First-principles data

Formula	Space group	Theory	Hill shear modulus [GPa]	Young's modulus E in the Hill approximation [GPa]	Elastic stiffness constant C11 [GPa]	Elastic stiffness constant C12 [GPa]	Elastic stiffness constant C44 [GPa]	Voigt-Reuss-Hill Poisson ratio ν_VRH	measured
zinc lutetium sulfide ZnLu2S4	Fd-3m, #227	PET-OMAD-S (machine-learned potential)	25.42	68.44	101.8	60.49	29.18	0.346	-
zincblende ZnSe	F-43m, #216	Stillinger-Weber (force field)	26.91	70.59	92.64	47.46	30.24	0.312	shear modulus 29.1 GPa, Young's modulus 69 GPa, C11 80.96 GPa (single crystal), C12 50.7 GPa (cubic), C44 44.05 GPa (single crystal), Poisson's ratio 0.28 (sphalerite, CVD material)